Task: estimate the optB88-vdW//rev-vdW-DF2 result for the reaction NiO(iPr-dad)* → Ni(iPr-dad)* + O* on Ni(111) (iPr-dad: 1,4-diisopropyl-1,4-diazabutadiene) (remark: this method puts whole depositions too far uphill).
Answer: reaction energy with each species adsorbed separately 0.28 eV

Task: estimate the rev-vdW-DF2//r2SCAN+rVV10 result for the reaction H* + H* → H2(g) (recombinative desorption) at two bonded surface atoms (Ga-H and P-H) on otherwise clean GaAs(110) surface (1.35 nm² cell) (remark: not checked against measurements).
Answer: energy change of reaction, final state = separated products 0.35 eV, energy of reaction to the adsorbed products (desorption not included) 0.30 eV and desorption energy of the gas-phase product 0.05 eV

Q: What does optB88-vdW//rev-vdW-DF2 give for the reaction Si2H6* → SiH3SiH2* + H* on Si-terminated PtSi(011) (axes b < a < c) precovered with 3.8 CH3 per nm² (1.58 nm² cell) (remark: not checked against measurements)?
A: The reaction energy with each species adsorbed separately is -1.22 eV.

Q: What does r2SCAN+rVV10 give for the reaction O-AlMe(OiPr)* + NH2 → O-AlMe(OCMe2)* + NH3 (hydrogen abstraction by a radical; following O-H* + AlMe2(OiPr) → O-AlMe(OiPr)* + CH4; the grafted Al is bonded to one O and one OH of the surface) on low-cristobalite SiO2(101) carrying 4.9 single (Q³) SiOH groups per 100 Å² (1.63 nm² cell) (remark: not checked against measurements; other bonds change too)?
A: The energy of reaction ΔEr (reactants and products both separated) is -0.59 eV, the pre-desorption reaction energy E_rxn (vs. separated reactants) is -1.74 eV and the E_des of the gas-phase product is 1.15 eV.